Computed values

According to WC, ordered Ga0.5Al0.5N (No. 123) (+1.6% equibiaxial strain in (001), other strain components zero) (remark: doubtful) has a mean in-plane stress, positive in tension of 8.110 GPa. At the GGA-PBE level, an atomically thin sheet of MoHfS4 (cell parameters taken from WMoS4) shows a work function of 6.00 eV. At the GGA-PBEsol level, W3NbS7Se (No. 6) (uniaxial strain ε = -1% along [100]) shows a calculated band gap of 0.00 eV. According to HSEsol, Nb2WVO8 (Cmm2) (remark: not the ground state) has a net magnetic moment of 0.24 μB/atom. At the GFN1-xTB (tight binding) level, a sheet of NbWSe4 (+0.5% biaxial strain in its plane) shows a density of states within about 0.2 eV of the Fermi level of 0.699 states/eV per atom, an energy relative to the unstrained cell of 0.445 meV/atom and a mean in-plane stress, positive in tension of 0.403 N/m. According to GGA-PBEsol, ScRuLa2O6 (No. 123) (under 3 GPa pressure) has a density of states within about 0.2 eV of the Fermi level of 0.339 states/eV per atom and a spin polarisation near the Fermi level of -19.14 %. At the DFT-LDA level, CdI2-type PtSe2 (uniaxial strain ε = -2.4% along [1-100]) shows a calculated band gap of 0.00 eV. Measurements on PtSe2 (1T, P-3m1) find a band gap of 0.62 eV (film, bilayer, scanning tunneling spectroscopy). According to GGA-PBEsol, bcc Au has a density of states within about 0.2 eV of the Fermi level of 0.282 states/eV per atom, a mean Fermi velocity of 14.02 10⁵ m/s, an elastic constant C11 of 165.2 GPa, an elastic constant C12 of 175.1 GPa and an elastic constant C44 of 71.33 GPa.